Computed values

monoclinic Ag2HgSnTe2S2 (space group C2) / HSE06 + SOC / Seebeck coefficient S of the undoped material at room temperature: -613 uV/K / Seebeck coefficient S of the undoped material at 600 K: -354 uV/K / Seebeck coefficient S of the undoped material at 900 K: -243 uV/K
tetragonal Cu2CdO4 (space group I41/amd) / r2SCAN + SOC (remark: The undoped crystal's own electrons and holes change the coefficient by 10 μV/K or more up to 10¹⁹ per cm³ at 600 K and up to 10²⁰ at 900 K, and the second set's often at heavier doping and lower temperature too. Those values, of which some even have their sign reversed, hang on the gap, and on giving electrons and holes the same relaxation time. r2SCAN usually makes a gap too narrow. HSE06 gives these bands a gap of 2.40 eV) / Seebeck coefficient S of the undoped material at 600 K: -364 uV/K / Seebeck coefficient S of the undoped material at 900 K: -280 uV/K
monoclinic Cu3O2F2 (space group P21/c) / r2SCAN and HSE06 / ν of the strongest IR band: 394 cm-1 / integrated molar absorption coefficient of the strongest IR band: 309 km/mol / total IR intensity: 1887 km/mol / largest ωLO among the polar modes: 671 cm-1
rhombohedral Na8SnSi6O18 (space group R-3m) / r2SCAN / ε_inf: 2.54 / ionic dielectric constant: 6.46 / index of refraction: 1.59 / double refraction: 0.003 / below-bandgap Fresnel reflectance: 0.052 / electronic polarisability: 32.1 Å³ per formula unit
tetragonal Ag6GeO4(SO4) (space group I41/amd) / r2SCAN / rate of change of the top mode's frequency with pressure: 5.0 cm-1/GPa / γi of the highest-frequency mode: 0.37 / lowest mode Grüneisen parameter γi, excluding modes below 50 cm-1: 0.1 / bulk modulus: 80 GPa
orthorhombic Al2SeO6 (space group Pnnm), at 600 K / r2SCAN / κL along a in a single 100 nm grain: 6.1 W m⁻¹ K⁻¹ / lattice contribution to the thermal conductivity along b within one grain of size 100 nm: 9.9 W m⁻¹ K⁻¹ / intragrain lattice thermal conductivity along c for a grain size of 100 nm: 8.7 W m⁻¹ K⁻¹
CaFe2O4-type MgAl2O4 / r2SCAN / largest ωLO among the polar modes: 901 cm-1
CaYO2(O2) (space group Cm) / r2SCAN / heat of formation: -2.6 eV atom⁻¹
rhombohedral FeGaF6 (space group R-3) / r2SCAN+U (remark: without LO-TO splitting) / maximum zone-center phonon frequency (no LO-TO splitting): 649 cm-1
tetragonal Ti2NiRuSb2 (space group I-42d), holes / HSE06 + SOC / thermoelectric power (TEP) at 900 K with doping of 1e+18 per cubic centimetre: 129 uV/K / thermoelectric power (TEP) at 900 K with doping of 1e+19 per cubic centimetre: 496 uV/K / thermoelectric power (TEP) at 900 K with doping of 1e+20 per cubic centimetre: 367 uV/K / thermoelectric power (TEP) at 900 K with doping of 1e+21 per cubic centimetre: 189 uV/K
ScGaO3 (space group R-3) / r2SCAN / ε_inf: 4.26 / ionic dielectric constant: 12.9 / index of refraction: 2.06 / double refraction: 0.061 / below-bandgap Fresnel reflectance: 0.121 / electronic polarisability: 6.61 Å³ per formula unit
trigonal Ca5Ta4O15 (space group P-3m1) / HSE06 / ε_inf: 4.04 / index of refraction: 2.01 / double refraction: 0.082 / below-bandgap Fresnel reflectance: 0.113 / electronic polarisability: 36.7 Å³ per formula unit
orthorhombic Ba2SnS3F2 (space group Pnma) / r2SCAN / max. phonon frequency: 420 cm-1 / average phonon frequency ⟨ω⟩: 179 cm-1 / Debye characteristic temperature from the first moment of the phonon spectrum: 343 K / width of the widest forbidden frequency range between phonon bands: 23 cm-1 / zero-point energy: 33.2 meV atom⁻¹ / specific heat cv at 298 K: 0.351 kJ/(kg K)
Y2VO4(PO4) (space group I-4m2) / r2SCAN / dimensionless Fröhlich coupling strength for electrons: 3.74 / electron polaron stabilization energy: 266 meV / electron polaron effective mass: 4.5 m₀ / valence-band Fröhlich constant: 6.06 / average longitudinal optical (LO) phonon energy: 67 meV
triclinic BaAl2(P2O7)2 (space group P-1) / r2SCAN / ν of the strongest IR band: 1094 cm-1 / integrated molar absorption coefficient of the strongest IR band: 2221 km/mol / total IR intensity: 15406 km/mol / largest ωLO among the polar modes: 1314 cm-1
YCu3S3 (space group R-3) / r2SCAN / single-axis rms displacement u_rms (Y, 298 K): 0.083 angstrom / single-axis rms displacement u_rms (Cu, 298 K): 0.124 angstrom / single-axis rms displacement u_rms (S, 298 K): 0.089 angstrom
Ca3GeN3 (space group R-3), at 300 K / r2SCAN / frequency at 50% cumulative lattice thermal conductivity for 100 nm grains: 89 cm-1 / frequency at 90% cumulative lattice thermal conductivity for 100 nm grains: 212 cm-1
monoclinic Rb2KYF6, holes / r2SCAN + SOC (remark: The holes are so heavy that they may hop rather than move in bands, which the calculation assumes) / thermoelectric power (TEP) at 900 K with doping of 1e+18 per cubic centimetre: 962 uV/K / thermoelectric power (TEP) at 900 K with doping of 1e+19 per cubic centimetre: 764 uV/K / thermoelectric power (TEP) at 900 K with doping of 1e+20 per cubic centimetre: 566 uV/K / thermoelectric power (TEP) at 900 K with doping of 1e+21 per cubic centimetre: 368 uV/K
orthorhombic BaSrSi4 (space group Pnma) / r2SCAN / single-axis rms displacement u_rms (Ba, 298 K): 0.109 angstrom / single-axis rms displacement u_rms (Sr, 298 K): 0.131 angstrom / single-axis rms displacement u_rms (Si, 298 K): 0.125 angstrom
vysotskite (PdS) (space group P42/m), electrons as charge carriers / HSE06 + SOC / thermoelectric power (TEP) at 900 K with doping of 1e+18 per cubic centimetre: -414 uV/K / thermoelectric power (TEP) at 900 K with doping of 1e+19 per cubic centimetre: -344 uV/K / thermoelectric power (TEP) at 900 K with doping of 1e+20 per cubic centimetre: -164 uV/K
trigonal SrMn(PO4)2 (space group P-3), at 600 K / r2SCAN+U / a-axis phonon thermal conductivity κph: 2.0 W m⁻¹ K⁻¹ / κ_lat (b axis): 2.0 W m⁻¹ K⁻¹ / LTC along the c-axis: 1.2 W m⁻¹ K⁻¹
trigonal Ag2InGaO4 (space group P-3m1), electrons as charge carriers / r2SCAN + SOC (remark: The undoped crystal's own electrons and holes change the coefficient by 10 μV/K or more up to 10¹⁸ per cm³ at 900 K, and the second set's often at heavier doping and lower temperature too. Those values hang on the gap, and on giving electrons and holes the same relaxation time. r2SCAN usually makes a gap too narrow. HSE06 gives these bands a gap of 1.74 eV) / thermoelectric power (TEP) at 600 K with doping of 1e+18 per cubic centimetre: -442 uV/K / thermoelectric power (TEP) at 600 K with doping of 1e+19 per cubic centimetre: -250 uV/K / thermoelectric power (TEP) at 600 K with doping of 1e+20 per cubic centimetre: -94 uV/K
trigonal Ag2FeInO4 (space group P-3m1), at 600 K / r2SCAN+U / a-axis phonon thermal conductivity κph: 6.1 W m⁻¹ K⁻¹ / κ_lat (b axis): 6.1 W m⁻¹ K⁻¹ / LTC along the c-axis: 8.2 W m⁻¹ K⁻¹
sanguite (KCuCl3) / r2SCAN / rms displacement of K along the a axis at 298 K: 0.172 angstrom / RMS atomic displacement (K, b axis, 298 K): 0.157 angstrom / K c-axis RMS displacement at 298 K: 0.198 angstrom / rms displacement of Cu along the a axis at 298 K: 0.176 angstrom / RMS atomic displacement (Cu, b axis, 298 K): 0.130 angstrom / Cu c-axis RMS displacement at 298 K: 0.160 angstrom